BaSrCaFeO6 (#216) by HISS -> highest spin magnetic moment among all atomic sites 2.720 μB